Simulation summary

Task: estimate the r²SCAN with HSE06 band edges result for Bi on Zr's site in ZrSiO4 [I41/amd] (remark: spin-orbit coupling matters here, and is left out; the host's gap may be too narrow; this method missed its lab check).
Answer: (+/0) level relative to the valence band maximum 1.78 eV, (+/0) level's depth below the conduction band minimum 4.67 eV, (0/−) level relative to the valence band maximum 2.09 eV and (0/−) level's depth below the conduction band minimum 4.36 eV